| Compound | Symmetry | Case | Theory | Volume [Å³ per atom] |
|---|---|---|---|---|
| YIrI | P3̄m1, No. 164 | spin polarization neglected | r2SCAN+rVV10 | 29 |
| CuIn₂Se₃Br | Cm, No. 8 | - | r2SCAN meta-GGA | 28 |
| Sr₂NdNi₄ | R3̄m, No. 166 | - | r2SCAN meta-GGA | 24 |
| Eu₂PaO₄Cl | P4/mmm, No. 123 | - | r2SCAN meta-GGA | 17 |